DFT results

According to DFT (PBEsol), trigonal CsRbLiInH6 [P3m1] (+1.6% biaxial strain in the (0001) plane) has a calculated min. direct gap of 1.543 eV.
According to hybrid DFT (HSE06), tetragonal Y2RuNi [P4/mmm] has a compression modulus of 102 GPa.
At the DFT (PBEsol) level, trigonal Ga4B2As3Sb3 [P3m1] (+1.5% biaxial strain in the (0001) plane, other dimensions held) (remark: without LO-TO splitting) shows a highest phonon wavenumber at q = 0 (without LO–TO splitting) of 617 1/cm.
At the AM05 level, Cu3Au-type Ni3In (+2.4% uniaxial strain along [001]) shows an electronic DOS in a window of about ±0.2 eV centered on the Fermi energy of 1.094 states/eV per atom, a Fermi-surface average of v_F of 2.217 10⁵ m/s, a spin polarisation near the Fermi level of -46.71 % and a largest local magnetic moment (spin contribution) of 0.252 μ_B.
At the hybrid DFT (HSE06) level, tetragonal SrCa2LaRu [P4/mmm] shows a lowest optical-branch frequency at the BZ center (negative for an imaginary mode) of -115.7 1/cm.
According to DFT (r2SCAN), orthorhombic TaMo2 [Cmcm] has a lattice parameter a of 3.195 Å, a lattice parameter b of 13.62 Å, a unit-cell parameter c of 4.501 Å, a density ρ of 12.65 g cm⁻³ and a ⟨d_NN⟩ of 2.719 Å.
At the hybrid DFT (HSE06) level, orthorhombic ordered Mo0.5W0.5Ge2 [Cmmm] (at 6 GPa) shows an electronic DOS in a window of about ±0.2 eV centered on the Fermi energy of 0.074 states/eV per atom.
At the DFT (PBEsol) level, B8As7P [P3m1] shows a hole effective mass (harmonic mean over directions) of 0.307 m_0, a VRH shear modulus G of 133.3 GPa, a Young's modulus (Voigt–Reuss–Hill average) of 305.9 GPa, a highest Γ-point phonon frequency of the simulation cell of 743.7 1/cm, an excess enthalpy over a mechanical mixture of P63mc BP and P63mc BAs of 5.129 meV/atom and a Poisson's ratio (Hill) of 0.148.
According to hybrid DFT (HSE06), Ruddlesden–Popper Sr3Ti2O7 [I4/mmm] has an E_f of -3.2 eV atom⁻¹.
At the DFT (PBEsol) level, orthorhombic FeMn2Pt2Ni4 [Immm] (remark: not the ground state) shows an electronic DOS in a window of about ±0.4 eV centered on the Fermi energy of 1.376 states/eV per atom, a spin polarisation near the Fermi level of 13.55 %, a VRH shear modulus G of 87.64 GPa, a Young's modulus (Voigt–Reuss–Hill average) of 226.5 GPa, a highest Γ-point phonon frequency of the simulation cell of 261.6 1/cm and a largest local magnetic moment (spin contribution) of 2.873 μ_B.
At the vdW-DF-cx level, triclinic Al2Te2S [P1] (remark: doubtful: it includes the strain energy of another functional's geometry) shows an excess enthalpy over a mechanical mixture of Cc Al2Te3 and Cc Al2S3 of 38.97 meV/atom.
According to DFT (r2SCAN), rhombohedral strontium hafnium oxide (SrHfO3) [R-3c] has an ε(0) of 50. Experimentally, SrHfO3 (Pnma) has a static permittivity of 19 (approximate value).